Calculated properties

HSE06 run on GeSi7 (space group R-3m), Mg_Si (next to 6 Si), 1 in 28 finished: density of states within about 0.4 eV of the Fermi level = 0.398 states/eV per atom